## CaYCd2 in Fm-3m
GGA-PBEsol results
electronic DOS in a window of about ±0.2 eV centered on the Fermi energy: 0.614 states/eV per atom
avg. Fermi velocity v_F: 5.297 10⁵ m/s
Drude plasma energy ħω_p averaged over directions: 4.762 eV
product of resistivity and electron mean free path, averaged over directions: 12.80 10⁻¹⁶ Ω m²